DFT results

Task: estimate the DFT (r2SCAN) result for W in the Σ = 5 (210) symmetric tilt boundary of fcc Ir, tilt axis [001] (substituting for Ir, 1.21 solute atoms per nm²).
Answer: nearest-neighbour W–Ir spacing (minimum) 2.59 angstrom, Bader charge of the W solute 1.37 e and increase in normal expansion over the pure, solute-free grain boundary 0.01 angstrom

Task: estimate the DFT (r2SCAN) result for an O atom (of a hydroxyl; neighbours In at 2.16 Å (which has 6 O), In at 2.17 Å (6 O), In at 2.38 Å (5 O); H at 1.003 Å; 1.0 Å from the defect) at interstitial H (charge +1; as a hydroxyl; nearest metals Zn at 2.4 Å, In at 2.7 Å, In at 2.9 Å, In at 2.9 Å and In at 2.9 Å) in a-InGaZnO (In:Ga:Zn = 5:1:3) (remark: not checked against measurements; a learned potential made the glass; includes a lasting rearrangement of the glass; without the cell's charged background, about 0.2 eV higher per unit of positive charge; with the core hole its sign may differ).
Answer: initial-state oxygen 1s core-electron binding energy minus its mean value in the film without defects 0.17 eV and ΔE_B(O 1s, initial state) with respect to the same site in the defect-free cell 0.78 eV

Q: What does DFT (r2SCAN) give for ZnO (wurtzite) ((0001) film at -1% biaxial strain, lowest unconstrained path found for polarization reversal in 48 formula units) (remark: not checked against measurements)?
A: The barrier height for polarization switching is 68.5 meV per formula unit.

Q: What does DFT (LDA) give for the tetragonal (P42/nmc) phase of ZrO₂ doped with Y on 12.5% of cation sites, with 3.12% of the O sites vacant for charge compensation (clamped to the polar phase's (111) plane at 0% biaxial strain, in its own lowest orientation, one quasi-random Zr28Y4O62 cell) (remark: not checked against measurements)?
A: The shortest axis of the pseudocubic unit cell is 5.087 angstrom, the intermediate pseudo-cubic cell parameter is 5.092 angstrom and the longest pseudocubic lattice constant is 5.101 angstrom.

Task: estimate the rev-vdW-DF2 result for BuOH adsorbed on Mo(110), with half a layer of O in threefold hollows (2×1) (coverage 0.89 per nm², intact) (remark: not checked against measurements).
Answer: E_ad (negative values indicate attraction to the surface) -1.07 eV

Task: estimate the r²SCAN + T-matrix and Boltzmann transport result for sodium on the gallium site (Na_Ga) in cubic GaP (charge -2, no free-carrier scattering, 1e20 defects/cm³) (remark: this method missed its lab check on dopants that give free carriers; the defect's scattering is probably a little low).
Answer: mean inverse phonon lifetime at 0.5 THz from defect-induced force-constant changes alone 0.052 ns⁻¹, mean inverse phonon lifetime at 1 THz from defect-induced force-constant changes alone 1.2 ns⁻¹, mean inverse phonon lifetime at 1.5 THz from defect-induced force-constant changes alone 38 ns⁻¹, mean inverse phonon lifetime at 2 THz from defect-induced force-constant changes alone 78 ns⁻¹ and mean inverse phonon lifetime at 3 THz from defect-induced force-constant changes alone 84 ns⁻¹

Task: estimate the ωB97M-V//ωB97X-D3(BJ) result for the gas-phase dissociation SnH2Me⁺ → SnHMe + H⁺ (remark: not checked against measurements).
Answer: 0 K dissociation energy 8.39 eV

Q: What does DFT (r2SCAN) give for a vacancy on the oxygen sublattice (V_O) in hexagonal La₂O₃ [P3̄m1] (in its lowest form at each charge) (remark: its two charges lie on unlike sites or axes; not checked against measurements)?
A: The transition level ε(2+/1+) measured from the VBM is 2.96 eV, the pressure coefficient of ε(+2/+1) − E_V is 6 meV/GPa and the shift per unit pressure of the (+2/+1) trap depth measured from the conduction band edge, E_C − E_T is -4 meV/GPa.